First-principles data

| compound | system | method | remark | result |
|---|---|---|---|---|
| a-HfSiO4/InAs | - | dielectric-dependent PBE0 | a learned potential made the glass; this method failed its lab check | computed insulator gap 7.560 eV |
| Ge on (001) Si with B substitution for either Ge or Si at the interface | 1.69 × 10¹⁴ atoms per square centimeter | DFT (r2SCAN) | - | energy relative to the main interface site (in place of Si, in the interior of Si) 0.35 eV; energy relative to the main interface site (in place of Si, in the sixth atomic layer of Si) 0.30 eV; energy relative to the main interface site (in place of Si, in the third atomic layer of Si) 0.18 eV; energy relative to the main interface site (in place of Si, in the second atomic layer of Si) 0.10 eV; energy relative to the main interface site (in place of Si, in the first atomic layer of Si) 0.11 eV; energy relative to the main interface site (in place of Ge, in the first atomic layer of Ge) 0.00 eV |
| Ru (10-11)/single-layer PtTe2 | - | r2SCAN+rVV10 | - | unrelaxed work of separation 2.008 J/m²; spacing 2.233 Å; work function of the contact 5.124 eV; change of vacuum level on adding the sheet -0.407 eV |
| amorphous Y2O3 on GaP | - | r2SCAN with hybrid band edges | a learned potential made the glass; this method failed its lab check | electron barrier 0.975 eV; hole barrier 2.251 eV |
| crystalline Zr3WN4–a-ZrO2 interface | - | DFT (r2SCAN) | a learned potential made the glass; this method failed its lab check | effective work function 3.519 eV |
| ZnSb (010) [Pbca]/Cu3TaTe4 (110) [P-43m] junction | - | r2SCAN+rVV10 | - | work of separation 0.71 J/m²; shortest distance across 2.49 Å; interface dipole 0.33 eV |
| interfacial Cl interstitial, TiGe2(010) on Ge(001) | 1.24 × 10¹⁴ atoms per square centimeter | DFT (r2SCAN) | another sort of site lies lower; the Fermi level reaches a band edge; an idealized interface; this method failed its lab check | shift of the electron barrier (doped less clean) -0.02 eV |
| CdS (10-10) [P63mc]/Te (10-10) [P3121] junction | - | r2SCAN+rVV10 | - | work of separation 0.28 J/m²; shortest distance across 2.89 Å; interface dipole 0.74 eV |
| In_Si at the TiN(001)/Si(001) interface | 1.35 × 10¹⁴ atoms per square centimeter | hybrid DFT (HSE06) | a coarse k-mesh; an idealized interface; the same calculation in r2SCAN failed its lab check | shift of the electron barrier (doped less clean) 0.13 eV |
| LiI (111) [Fm-3m]/Ag5SbS4 (110) [Cmc21] junction | - | r2SCAN+rVV10 | - | work of separation 0.75 J/m²; shortest distance across 2.50 Å; interface dipole 0.13 eV |
| PrMg (100) [Pm-3m]/RbBr (100) [Fm-3m] interface | - | r2SCAN+rVV10 with HSE06 band edges | this method failed a lab check: a barrier's change between two metals on one substrate; 4f levels left out | electron barrier 0.30 eV; hole barrier 5.06 eV |
| ZrOs2 contact to 6H-SiC (000-1) | - | r2SCAN with HSE06 band edges | this method failed its lab check | electron barrier 1.62 eV; hole barrier 1.29 eV |